Simulation summary

With revM11, we obtain for C₂H₆Mg in P2₁/c a theoretical band gap of 8.89 eV.
With HSE06, we obtain for Na2OsCl6 in R-3 (remark: doubtful) a theoretical band gap of 1.50 eV.
Calculations on C₆H₉N₃S₂ in P2₁ with HSE06+D3(BJ) yield a theoretical band gap of 2.91 eV.
With LDA, we obtain for Y2PdAu3Ga4 in P-4m2 a theoretical band gap of 0.00 eV.
Calculations on Au2Co2TeO6 in C2/m (+4.5% biaxial strain in the (010) plane) with HSE06 yield a theoretical band gap of 1.05 eV.
With AM05, we obtain for TaWN₂ in P-3m1 a theoretical band gap of 0.00 eV.
With r2SCAN-L, we obtain for ZnCdVN₃ in Cm (constrained to the ZnCdTaN₃ lattice) a theoretical band gap of 1.35 eV.
Calculations on Zn₆N in P-31m (constrained to the Cr₆N lattice) with r²SCAN yield a theoretical band gap of 0.00 eV.